Calculated properties

## W in Im-3m, randomly placed interstitial C atoms, 12.0 per 100 lattice sites, atoms at rest, averaged over directions
PBEsol + Kubo-Greenwood results
remark: not checked against measurements; spin-orbit coupling, which is left out, would probably raise it
residual electrical resistivity: 62.7 μΩ·cm
ratio of residual resistivity ρ_0 to defect content: 5.2 μΩ cm per % of sites

## Zr in P63/mmc, slip by 1/3[-12-10] on (10-10)
PBEsol on r2SCAN geometries results
remark: not checked against measurements
unstable SFE with out-of-plane relaxation only: 191 mJ/m²

## pristine p(2×2)-reconstructed Si(100) with buckled dimers, Cl atom (bonded to Si) of intact adsorbed SiMe2Cl2, adsorption density 0.85 nm⁻²
r2SCAN+rVV10 results
remark: at best metastable, as a reacted form is lower
bonded Cl–Si distance: 2.05 angstrom
height relative to the topmost heavy atom of the surface before adsorption: 4.8 angstrom

## Ru(PF₃) on Ru(0001) with 5.9 preadsorbed P atoms per nm², slab cell with a surface area of 1.02 nm²
optB88-vdW//rev-vdW-DF2 results
remark: the same calculation in rev-vdW-DF2 missed its lab check on clean surfaces; the surface itself rearranges; a bond is so stretched that an adsorbate may be little more than its pieces; a ligand is bound by another atom than usual
change in adsorption energy relative to the clean surface (positive = weaker binding): -0.75 eV

## SiMe3F adsorbed on hydroxylated monoclinic ZrO2(-111), with 4.5 bridging OH per nm², molecularly adsorbed at 0.75 per nm²
r2SCAN+rVV10 results
remark: not checked against measurements; at best metastable, as a reacted form is lower in r2SCAN+rVV10
adsorption energy E_ads (negative = exothermic): -0.84 eV

## single interstitial Ir atom in a-Ta₅₀Si₂₀N₃₀, relaxed from the largest voids, site-averaged
r2SCAN results
remark: this method missed its lab check; a learned potential made the glass; the glass settled further at some sites; single hops understate the barrier to diffusion
E_m of the easiest single hop: 1.52 eV
solution energy at the easiest hop's saddle against bulk Ir: 0.88 eV

## clean (110) facet of Mo, reaction MeSO3H → O3SMe* + H* (by O-H scission; MeSO3H = methanesulfonic acid), in-plane cell area 1.12 nm², pressure of the gas 10 Pa
transition-state theory on rev-vdW-DF2//r2SCAN+rVV10 results
remark: this method missed its lab check on sticking probabilities; a lower, reacted state exists; an upper limit; no saddle was found
log10 of the site-normalised net rate (s⁻¹) at 150 °C, parallel reactions not considered: 4.4
log10 of the site-normalised net rate (s⁻¹) at 250 °C, parallel reactions not considered: 4.4
log10 of the site-normalised net rate (s⁻¹) at 350 °C, parallel reactions not considered: 4.3
log10 of the site-normalised net rate (s⁻¹) at 450 °C, parallel reactions not considered: 4.3

## amorphous InGaZnO₄ with a low mass density of 5.24 g cm⁻³, In atom (bonded to 5 O; 3.33 Å from the defect) at an O vacancy holding one H (charge +1; as H on metal; the missing O was bonded to 1 In, 1 Ga and 1 Zn; nearest metals Zn at 1.8 Å, In at 2.0 Å, Ga at 2.8 Å, Zn at 3.0 Å and Zn at 3.3 Å)
r2SCAN results
remark: such values missed their lab check, which had only other elements; a learned potential made the glass; the structure isn't a minimum in HSE06
quadrupole coupling constant C_Q of ¹¹⁵In: -168 MHz
quadrupolar asymmetry parameter η_Q: 0.20

## cubic AlAs, vanadium dopant on an Al site, defect conc. 1E20/cm³, zero charge, 2 unpaired e⁻
r2SCAN + T-matrix and Boltzmann transport results
remark: this method missed its lab check; leaves out scattering by the defect's spin or reorientation
κ_lat at 300 K with the defects modeled as pure mass disorder: 80.8 W/(m·K)
κ_lat at 300 K with the defect modeled as a pure force-constant perturbation: 64.9 W/(m·K)

## the gas-phase reaction TeF2 → TeF + F
a collision-limit estimate on r2SCAN-D4//PBE0-D3(BJ) results
remark: not checked against measurements; spin-orbit coupling is treated only roughly
log10(k∞,max/s⁻¹) at 200 °C: -23.4
log10(k∞,max/s⁻¹) at 300 °C: -16.5
log10(k∞,max/s⁻¹) at 400 °C: -11.7

## amorphous HfO2 on amorphous InGaZn4O7, Ga atom (bonded to 5 O at 1.86 to 2.00 Å; 5.9 Å into the amorphous InGaZn4O7 from the interface) in a stack
HSE06 results
remark: one small model of the interface
IAO-derived net atomic charge q(Ga) in the ground state: 0.98 e

## a-GaZnO (Ga:Zn = 5:1), Zn atom (bonded to 4 O; to 5 O without the defect; 3.80 Å from the defect) at an O vacancy holding one H (charge +1; as H on metal; the missing O was bonded to 3 Ga; nearest metals Ga at 1.8 Å, Ga at 2.0 Å, Ga at 2.0 Å, Zn at 3.2 Å and Ga at 3.4 Å)
LAK on r2SCAN geometries results
remark: such values missed their lab check; a learned potential made the glass; includes a lasting rearrangement of the glass
zinc-67 quadrupolar coupling C_Q: 24.0 MHz

## α-cristobalite SiO2(101) with 4.9 single silanols per nm², C atom (in C9H17HfN2O3; bonded to 3 H and N; one of 3 alike) of the adsorbed product of the step O-Hf(C5H5)(NMe2)2* + O3 → O-Hf(C5H5)(NMe2)(NMeCH2-OOOH)* (earlier: HfCp(NMe2)3 binds at O-H and loses NMe2 as HNMe2), coverage 0.61 per nm²
HSE06 ΔSCF on r2SCAN+rVV10 geometries results
remark: its lab check passed, but had no case like this; the product may have lower forms
BE(C 1s) relative to E_vac of the surface prior to adsorption (single-line experimental calibration): 291.30 eV

## CN adsorbed on Al/Rh-terminated RhAl(110), slab cell with a surface area of 1.01 nm²
rev-vdW-DF2 results
remark: not checked against measurements; may be far too high, as forms that rebuild the surface were set aside
E_f/adsorbate (mean) at 11.9 per nm², gas references CH₄, NH₃ and H₂: 3.17 eV
E_f/adsorbate (mean) at 13.8 per nm², gas references CH₄, NH₃ and H₂: 3.63 eV

## gaseous Si(OMe)3(OAc), name: (acetato)trimethoxysilane
ωB97X-D3(BJ) results
vibrational zero-point energy: 4.967 eV

## an isolated pair of neutral Zn and Tl atoms, lowest electronic state found, head-on collision, by centre-of-mass energy
scalar-relativistic Hartree-Fock results
remark: not checked against measurements
distance of closest approach at 300 eV: 0.917 angstrom
distance of closest approach at 1000 eV: 0.675 angstrom
distance of closest approach at 3000 eV: 0.4976 angstrom

## SiI₃ adsorbed on the Si-terminated HfSi(210) surface (b < c < a)
optB88-vdW//rev-vdW-DF2 results
remark: the same calculation in rev-vdW-DF2 missed its lab check; an adsorbate has partly split; some starts fell apart, so it may be short-lived
reaction energy to form it from the gases HI, SiH₄ and H₂: -4.86 eV

## CuAu-type GaInAs₂, Ga vacancy, μ_tot(q = -2) = 1 μB, μ_tot(q = -3) = 0 μB
HISS results
remark: such values missed their lab check
lattice relaxation energy in charge state -2, starting from the relaxed structure of charge state -3: 0.23 eV
electron–phonon coupling strength (Huang–Rhys factor) in charge state -2, from the geometry of charge state -3: 22
effective phonon energy ħΩ in charge state -2, along the -2/-3 configuration coordinate: 10 meV
lattice relaxation energy in charge state -3, starting from the relaxed structure of charge state -2: 0.41 eV
electron–phonon coupling strength (Huang–Rhys factor) in charge state -3, from the geometry of charge state -2: 35
effective phonon energy ħΩ in charge state -3, along the -2/-3 configuration coordinate: 11 meV

## amorphous Si3N4 with 4.3 NH2 and 4.3 NH per nm², reaction [C2H3O2]* + Ru(EtCp)(NC4H4) → EtCp* + [C2H3O2]Ru(NC4H4) (Ru(EtCp)(NC4H4) = (ethylcyclopentadienyl)(pyrrolyl)ruthenium) at a full inhibitor layer of acetic acid (bound by AcOH + NH2* → C2H3O2* + NH3; 4.3 per nm²), 1.16 nm² cell, gas at 10 Pa
transition-state theory on optB88-vdW//r2SCAN+rVV10 results
remark: not checked against measurements; from a constrained structure, not a true saddle; its edge-sharing tetrahedra may be unusually reactive; one patch of a glass that a learned potential made; the final products' energy is unknown; the slab has a lower form; with estimated vibrations
log10 of the site-normalised net rate (s⁻¹) at 150 °C, parallel reactions not considered: -55.1
log10 of the site-normalised net rate (s⁻¹) at 250 °C, parallel reactions not considered: -44.9
log10 of the site-normalised net rate (s⁻¹) at 350 °C, parallel reactions not considered: -38.0

## decomposition CH₂NH₂* → CH₂NH* + H* over Ni-terminated δ-Ni₂Si(100), indexed with b < a < c
RPBE//rev-vdW-DF2 results
remark: not checked against measurements
energy of reaction with all species adsorbed separately: 0.23 eV

## Ge–Sn bond cleavage in GeH₃-SnH₃ (a cluster model of GeSn) by F⁻ in aqueous solution, microsolvated by 3 additional H2O, c(etchant) = 1 mol/L, direct path without an adduct
PBE0-D3(BJ)/SMD//B3LYP-D4 results
remark: this method missed its lab check
Gibbs energy of activation at 25 °C taken as the largest increase from the reactants or any preceding minimum: 146.1 kJ/mol
log10 of the reaction rate per bond in 1/s from the Eyring equation at 25 °C with 1 M etchant: -12.8

## CH₂CHCHC* → CHCHCHC* + H* on the Al-terminated Al₃Ti(110) surface
harmonic transition-state theory on optB88-vdW//rev-vdW-DF2 results
remark: the same calculation in rev-vdW-DF2 missed its lab check on barriers
log10 k_f(200 °C) in s⁻¹: 0.3
log10 k_f(300 °C) in s⁻¹: 2.7
log10 k_f(400 °C) in s⁻¹: 4.3
log10 of the reverse reaction rate per site in s⁻¹ at unit coverages and 300 °C: 2.1

## an O vacancy in amorphous In-Ga-Zn oxide (In:Ga:Zn = 5:1:6), 162-atom sample no. 1, Fermi level at the conduction band minimum, against ½O2
r2SCAN results
remark: a learned potential made the glass; not checked against measurements
defect formation energy at the lowest-energy site, q = +2: 1.35 eV
defect formation energy at the lowest-energy site, q = 0: 2.67 eV

## HfO₂ in Pca2₁, vanadium at an interstitial site, ground-state configuration along the migration path
HSE06 results
remark: depends on the cell's size; the supercell may bias an open shell's anisotropy; not checked against measurements
P_min (q = +2, E_F at VBM), lowest principal value of the elastic dipole tensor P_ij (P > 0 for expansion): 17.7 eV
intermediate principal value of the elastic dipole tensor (positive = expansive) for charge state +2, Fermi level at the VBM: 21.2 eV
P_max(q = +2, E_F = E_VBM), largest eigenvalue of the elastic dipole tensor (positive = expansion): 37.9 eV

## beta-Ga2O3 in C2/m, interstitial C, net spin 0 μB at charge +2 and 1 μB at charge +1
r2SCAN results
remark: one charge is never the lowest (negative U); such energies were too low in their lab check
vertical photoionization energy for electron emission from charge state +1: 1.63 eV

## gas-phase negative ion formation via e⁻ + HfF(OH)₂ → Hf(OH)₂ + F⁻
PBE0-D3(BJ)//ωB97X-D3(BJ) results
remark: not checked against measurements
thermochemical threshold at 0 K: 3.50 eV

## the gas-phase dissociation Cu(OH)2⁻ → Cu(OH)⁻ + OH
ωB97M-V//ωB97X-D3(BJ) results
remark: not checked against measurements; the double hybrid and the other functionals disagree
energy of dissociation at 0 K: 4.57 eV

## SiF₄* → SiF₃* + F* on Ir(211)
optB88-vdW//rev-vdW-DF2 results
remark: not checked against measurements
energy of reaction with all species adsorbed separately: -0.14 eV

## clean Co(0001) single-crystal surface, ordered monolayer of the phosphonic acid C4H11O3P (R-PO(OH)2 → RPO3H* + ½ H2, R = butyl), coverage 3.81 molecules nm⁻², 1 per surface cell
rev-vdW-DF2 results
remark: this kind of calculation missed its lab check; such changes were mostly too negative
work function difference (coated minus uncoated): -1.51 eV

## decomposition of the CuF adsorbate to Cu and F adatoms on copper (111)
harmonic transition-state theory on r2SCAN+rVV10//rev-vdW-DF2 results
remark: the same calculation in rev-vdW-DF2 missed its lab check on barriers
log10 k_f(200 °C) in s⁻¹: 11.1
log10 k_f(300 °C) in s⁻¹: 11.4
log10 k_f(400 °C) in s⁻¹: 11.6
log10 of the reverse reaction rate per site in s⁻¹ at unit coverages and 300 °C: 11.3
log10 of the reactive sticking coefficient at 300 °C: 0.0

## cleavage of hydrogen from surface-bound CH₃CHCH, with CH₂CHCH and H both staying adsorbed, on θ-CuAl₂(001) terminated by aluminum
r2SCAN+rVV10//rev-vdW-DF2 results
remark: not checked against measurements
energy of reaction with all species adsorbed separately: 0.55 eV

## wurtzite Al₀.₇₅Sc₀.₂₅N alloyed with Ca and Zr at 4.17% and 4.17% of the cation sites, respectively, cell and ions relaxed to zero stress, one Al₃₂Sc₁₂Zr₂Ca₂N₄₈ SQS cell, single ferroelectric domain
PBEsol results
remark: not checked against measurements
e33 piezoelectric coefficient: 2.47 C/m2
e31 piezoelectric coefficient: -0.74 C/m2
e15 piezoelectric coefficient: -0.31 C/m2
thin-film piezoelectric stress constant e31,f (clamped): -2.30 C/m2